DFT results

At the DFT-PBE level, Cu₂InO₄Sc in P2/m shows a formation energy of -1.74 eV per atom.